| formula | space group | system | method | remark | result |
|---|---|---|---|---|---|
| TiSiC2 | P3m1 | -1% uniaxial strain along [1-100] | DFT (PBE) | - | E_strained − E_unstrained 0.960 meV per atom; stress along the uniaxial loading direction (positive for tension) -2.577 GPa |
| TiSiO4 (titanium orthosilicate) | I-4m2 | uniaxially strained by +2.4% along [110], zero transverse strain | rigid-ion Morse (force field) | - | E_strained − E_unstrained 7.224 meV per atom; stress along the uniaxial loading direction (positive for tension) 9.208 GPa |
| Mg3ZnO4 | P4/mmm | -0.8% (001) biaxial strain | PET-MAD-S 1.6 (machine-learned potential) | - | E_strained − E_unstrained 1.276 meV per atom; mean in-plane stress σ∥ (positive = tensile) -2.774 GPa |
| c-boron nitride | - | +1% equibiaxial strain in (111), other strain components zero | SevenNet-0 (machine-learned potential) | - | E_strained − E_unstrained 3.479 meV per atom; mean in-plane stress σ∥ (positive = tensile) 9.255 GPa |
| Zn2STe | P3m1 | +1% (0001) biaxial strain | PET-OMat-S (machine-learned potential) | - | E_strained − E_unstrained 1.528 meV per atom; mean in-plane stress σ∥ (positive = tensile) 0.989 GPa |
| rhombohedral germanium telluride | - | -3% (0001) biaxial strain | DFT (r2SCAN) | - | E_strained − E_unstrained 15.03 meV per atom; mean in-plane stress σ∥ (positive = tensile) -2.860 GPa |
| Cu (copper) | - | -2.25% (001) biaxial strain | DFT-LDA | doubtful | E_strained − E_unstrained 7.612 meV per atom |
| Mo (molybdenum) | - | sheared by +4.5% between the [001] and [110] axes | DFT (PBE) | doubtful | E_strained − E_unstrained 10.78 meV per atom |
| B2 AgCd | - | uniaxially strained by +2.4% along [111], zero transverse strain | PET-OMAD-S (machine-learned potential) | - | E_strained − E_unstrained 4.728 meV per atom; stress along the uniaxial loading direction (positive for tension) 3.311 GPa |
| 2H-SiGe | - | +2.4% (0001) biaxial strain | DFT-LDA | - | E_strained − E_unstrained 15.23 meV per atom; mean in-plane stress σ∥ (positive = tensile) 4.725 GPa |
| CuAu-ordered InGaP2 | - | +2% (001) biaxial strain | MACE-MPA-0 (machine-learned potential) | - | E_strained − E_unstrained 5.819 meV per atom; mean in-plane stress σ∥ (positive = tensile) 1.901 GPa |
| B3 beryllium telluride | - | +3.6% (110) biaxial strain | PET-MAD-S 1.6 (machine-learned potential) | - | E_strained − E_unstrained 22.09 meV per atom; mean in-plane stress σ∥ (positive = tensile) 4.123 GPa |